r²SCAN+U gives Ni2HfGeO6 [R3] (at 600 K) a median free path (heat carriers) of 41 nm, a median speed (heat carriers) of 3.4 km/s and a median lifetime (heat carriers) of 9.5 ps.